1. amorphous InGaZnO4, In atom (with a share of the trapped electrons; neighbours O at 2.08, 2.21, 2.29 and 2.58 Å; nearest metal Ga at 2.59 Å; 3.55 Å from the defect) at interstitial H (charge -1; as a hydroxyl; nearest metals Zn at 2.4 Å, Zn at 2.5 Å, Ga at 2.5 Å, Ga at 2.5 Å and In at 2.8 Å): HSE06 on r2SCAN geometries (remark: such values missed their lab check, which had only other elements; a learned potential made the glass; metals trap two of the electrons, and in HSE06 such forms are almost never as stable as charge +1) quadrupole coupling C_Q of ¹¹⁵In -507 MHz, field-gradient asymmetry η 0.59